transition-state theory on HSE06-D3(BJ)//r2SCAN+rVV10 run on Cl-passivated Si(001)-(2×1), reaction SiH2(g) + Cl* → SiH2Cl* (insertion in a surface bond) at a surface Ge atom next to Si, 2.36 nm² surface cell (remark: not checked against measurements; a higher saddle may lie on the way; a lower path may exist; a structure isn't fully relaxed) finished: log10 r (r in s⁻¹ per free site), from the gas phase at 1 Torr and 1000 °C = 4.7
r2SCAN-D4//ωB97X-D3(BJ) run on gas-phase dissociation Ru(allyl)(CO)3 → Ru(allyl)(CO)2 + CO (remark: not checked against measurements) finished: 0 K bond dissociation energy = 1.40 eV